Simulation summary

Task: estimate the OFR2 result for LaPtPdIn in R3m.
Answer: N(E) within ~0.2 eV of E_F 0.523 states/eV per atom and mean magnitude of the group velocity on the Fermi surface 5.628 10⁵ m/s

Q: What does PBEsol give for the (11-20) rhombohedral Mg₂Cd₃S₄Se surface in R3m, #160 (6.2 Å film)?
A: The ionisation energy is 6.0 eV.

Q: What does r2SCAN give for the (10-11) hexagonal Mn₃Ge surface in P6₃/mmc, #194 (6.0 Å film) (remark: doubtful)?
A: The specific surface energy is 1.4 J/m2.

Q: What does rev-vdW-DF2 give for Cu4MoWSe8 in I-4m2?
A: The CBM effective mass is 0.98 mₑ.